Calculations on Ta3W2Mo (P4/mmm) with MACE-MPA-0 (machine-learned potential) yield a lowest optical phonon frequency at Γ (imaginary shown as negative) of 70.63 cm⁻¹.